Calculated properties

| Compound | Method | Shear modulus of a randomly oriented polycrystal [GPa] | Polycrystalline Young's modulus E [GPa] | Poisson's ratio (polycrystalline average) | c11 [GPa] | c12 [GPa] | c13 [GPa] | observed |
|---|---|---|---|---|---|---|---|---|
| α-calcium fluoride | r2SCAN+D3 | 45.3 | 117 | 0.289 | 175 | 50.5 | 50.5 | shear modulus = 42.4 GPa (fluorite, 298 K), Young's modulus = 98.6 GPa (298 K, Irtran 3), Poisson's ratio = 0.29 (fluorite), C11 = 164 GPa (single crystal, 300 K), C12 = 43.98 GPa (single crystal, 298 K) |